When Li-Si co-doped wurtzite AlN with 12.5% Li and 25% Si on the cation sites (no applied stress, one SQS realization with cell contents Al30Si12Li6N48) is calculated with r2SCAN+rVV10, the Bader charge of Si (average) is 3.15 e.